Simulation summary

- GaCu5Ni6 (Immm): r2SCAN largest magnetic moment from the spin density integrated over an atomic sphere 0.15 μ_B
- BiPd4Sr2As3 (P-4m2): r2SCAN D(EF) with spin-orbit interaction 0.47 per eV per atom
- Ga3AgBa2 (Fmmm): r2SCAN unscreened Drude plasma energy 2.89 eV, minimum Drude plasma frequency over polarization directions 1.58 eV, ħω of the lowest plasmon 9.69 eV, quasi-static Q_LSPR (−ε1/ε2) at 633 nm 0.57, solar absorptance αs (opaque) 47 %, visible light transmittance of a 10 nm film 51 %
- AuCoV4C2 (P-6m2): r2SCAN D(EF) with spin-orbit interaction 0.70 per eV per atom
- TaHfCAs (P-3m1): r2SCAN elastic constant C11 351 GPa, elastic constant C12 106 GPa, elastic constant C13 143 GPa, elastic constant C33 380 GPa, elastic constant C44 180 GPa, elastic constant C14 -1.7 GPa
- Ca5Ge2As2 (Cmce): r2SCAN+rVV10 energy above the convex hull 57 meV/atom, E_coh per atom 3.87 eV per atom, density 3.55 g/cm3
- NiNaIO6 (P312): r2SCAN electric field gradient Vzz at O -14.3 ×10²¹ V/m², oxygen electric field gradient (EFG) asymmetry parameter 0.69, magnitude of CQ(O) 8.87 MHz, highest zero-field quadrupole resonance frequency of the O nuclei 2.47 MHz
- V3MgCu4KO13 (P21/m): r2SCAN+U largest magnetic moment from the spin density integrated over an atomic sphere 0.71 μ_B, total energy of the lowest non-AM ordering minus that of the lowest AM ordering -3.2 meV per magnetic atom